Within rev-vdW-DF2, the band of the rock of CH3 bonded to C (mixed with the C-C stretch of CH3 bonded to C; rock of CH2 bonded to C and N; the 2nd highest in wavenumber of 7 such; 6 modes per cell) at the reacting site after the step O-H* + Hf(NEt2)4 → O-Hf(NEt2)3* + HNEt2 on α-cristobalite SiO2(101) slab bearing 4.9 single silanols (≡Si-OH) per square nanometer of surface (1.6 nm² surface cell) (remark: such values missed their lab check in r2SCAN+rVV10; the product may have lower forms) is found to have an intensity-weighted centroid of the harmonic frequencies of 1060 1/cm.